Calculated properties

YH2 in contact with β-Ga2O3 (001) / r²SCAN with HSE06 band edges (remark: this method failed its lab check) / Schottky barrier Φn -0.09 eV / Schottky barrier Φp 4.28 eV
AgGaTe2 (110) with a Co2Si (100) overlayer / r²SCAN+rVV10 (remark: this method failed a lab check: work of separation) / work of separation per unit area 2.24 J/m²
P21/m Nb2Se3(10-1) on Fm-3m BaSe(100) / r²SCAN+rVV10 (remark: this method failed a lab check: work of separation) / work of separation per unit area 0.45 J/m²
ZnSnSb2 (100)/GaSb (100) stack, lattice match 2 / HSE06 (remark: not checked against measurements) / Ev(ZnSnSb2) - Ev(GaSb) 0.10 eV / Ec(ZnSnSb2) - Ec(GaSb) -0.19 eV
Ti3C2Cl2–single-layer PtTe2 interface / r²SCAN+rVV10 with HSE06 band edges (remark: this method failed a lab check: a barrier's change between two contacts, against spectra) / Schottky barrier Φn 0.706 eV / Schottky barrier Φp -0.055 eV
Mo2B on InP(110) / r2SCAN / interfacial energy 1.48 J/m²
crystalline MoZrN2 in contact with a-HfO2, with 2 interfacial O atoms per nm² / r2SCAN (remark: a learned potential made the glass) / separated-electrode WF 5.037 eV / work of separation W_sep without relaxation 3.831 J/m²
KLuS2 (10-14) with an AlF3 (10-14) overlayer / r²SCAN+rVV10 / work of separation per unit area 0.74 J/m² / minimum distance across the interface d_min 2.15 angstrom / interface dipole potential 2.55 eV
BiTeI/MoSe2 vdW heterojunction / r²SCAN+rVV10 / E_bind 13.30 meV/Å^2 / interlayer distance d 3.624 angstrom / interface dipole energy -0.014 eV
In0.125Ga0.875As0.625P0.375/In0.3125Al0.6875P on In0.3125Al0.6875P(001) / HSE06 with spin–orbit coupling / Ec(In0.3125Al0.6875P) - Ec(In0.125Ga0.875As0.625P0.375) -0.116 eV / Ev(In0.125Ga0.875As0.625P0.375) - Ev(In0.3125Al0.6875P) 0.728 eV / theoretical band gap Eg of In0.125Ga0.875As0.625P0.375 1.574 eV / theoretical band gap Eg of In0.3125Al0.6875P 2.186 eV
Cu2CdGeS4 (010) with a TiSi (001) overlayer / r²SCAN+rVV10 (remark: this method failed a lab check: work of separation) / work of separation per unit area 1.15 J/m²
ErSi in contact with Si (111) / r2SCAN / interfacial energy 0.93 J/m²